When the reaction of SiBr2Cl2 with HCl to form SiBrCl3 and HBr in the gas phase is calculated with r2SCAN-D4//ωB97X-D3(BJ) (remark: the same calculation in ωB97M-V missed its lab check on activation energies), the singlet TS enthalpy relative to isolated reactants (T = 298 K) is 144.7 kJ/mol.
We ran ωB97M-V//ωB97X-D3(BJ) on the gas-phase protonolysis Al(CH3CH(CH3)O)(CH3)(NH2) + NH3 → Al(CH3CH(CH3)O)(NH2)2 + CH4 (remark: this method missed its lab check on activation energies) and found that its singlet TS enthalpy relative to isolated reactants (T = 298 K) is 38.8 kJ/mol.
We ran ωB97M-V//ωB97X-D3(BJ) on the abstraction reaction CH3 + Nb(N(CH3)2)5 → Nb(CH3NCH2)(N(CH3)2)4 + CH4 (gas phase) (remark: this method missed its lab check on activation energies) and found that its activation enthalpy at 298 K relative to the separated reactants on the doublet surface is 30.8 kJ/mol.
When the gas-phase reaction AlH(CH3)2 + (CH3)3CNH2 → AlH((CH3)3CNH)(CH3) + CH4 is calculated with r2SCAN-D4//ωB97X-D3(BJ) (remark: the same calculation in ωB97M-V missed its lab check on activation energies), the singlet TS enthalpy relative to isolated reactants (T = 298 K) is -8.1 kJ/mol.
When the reaction of WOCl4 with Si2Cl6 to form WO(SiCl3)Cl3 and SiCl4 in the gas phase is calculated with PW6B95-D3(BJ)//ωB97X-D3(BJ) (remark: not checked against measurements), the singlet TS enthalpy relative to isolated reactants (T = 298 K) is 174.8 kJ/mol.
We ran ωB97M-V//ωB97X-D3(BJ) on the gas-phase protolysis Mo(CH2CHCH2)4 + N2H4 → Mo(CH2CHCH2)3(NH2NH) + CH3CHCH2 (remark: this method missed its lab check on activation energies) and found that its singlet TS enthalpy relative to isolated reactants (T = 298 K) is 98.5 kJ/mol.
We ran ωB97M-V//ωB97X-D3(BJ) on the reaction of WO2(OH)Cl with H2O to form WO2(OH)2 and HCl in the gas phase (remark: this method missed its lab check on activation energies) and found that its singlet TS enthalpy relative to isolated reactants (T = 298 K) is 35.9 kJ/mol.
When the gas-phase protolysis SiH(N(CH3)2)3 + HCOOH → Si(N(CH3)2)3(OCHO) + H2 is calculated with ωB97M-V//ωB97X-D3(BJ) (remark: this method missed its lab check on activation energies), the singlet TS enthalpy relative to isolated reactants (T = 298 K) is 105.2 kJ/mol.
We ran r2SCAN-D4//ωB97X-D3(BJ) on the gas-phase ligand exchange SiH(CH3)3 + SiH3N(CH3)2 → SiH(CH3)2(N(CH3)2) + SiH3CH3 (remark: not checked against measurements) and found that its singlet TS enthalpy relative to isolated reactants (T = 298 K) is 185.4 kJ/mol.
When the abstraction reaction SnCl2 + GeH3 → SnCl + GeH3Cl in the gas phase is calculated with r2SCAN-D4//ωB97X-D3(BJ) (remark: the same calculation in ωB97M-V missed its lab check on activation energies; the saddle lies below the separated products), the activation enthalpy at 298 K relative to the separated reactants on the doublet surface is -17.7 kJ/mol.
When the gas-phase protolysis Pt(MeCp)(CH3)2(NH2) + NH3 → Pt(MeCp)(CH3)(NH2)2 + CH4 is calculated with PW6B95-D3(BJ)//ωB97X-D3(BJ) (remark: the same calculation in ωB97M-V missed its lab check on activation energies), the singlet TS enthalpy relative to isolated reactants (T = 298 K) is 180.8 kJ/mol.
We ran PW6B95-D3(BJ)//ωB97X-D3(BJ) on the gas-phase abstraction Rh(Me-amd)(CO)2 + Cl → Rh(CH3NC(CH3)NCH2)(CO)2 + HCl (Me-amd: N,N'-dimethylacetamidinate) (remark: the same calculation in ωB97M-V missed its lab check on activation energies) and found that its activation enthalpy at 298 K relative to the separated reactants on the doublet surface is -76.9 kJ/mol.